Calculated properties

Task: estimate the r²SCAN result for Hf18Ti9C27O in C2/m (no spin).
Answer: calculated energy gap 0.00 eV

Q: What does r²SCAN give for Ba2Sr5Ca5 in C2/m?
A: The modulus of elasticity in shear is 6 GPa and the E is 15 GPa.

Task: estimate the r²SCAN result for the (331) surface of LiHfAl6 in Fm-3m.
Answer: surface energy 1.21 J m⁻²

Task: estimate the r²SCAN result for Sc2InN in P63/mmc (NSP calculation).
Answer: V/N 17.2 Å³/atom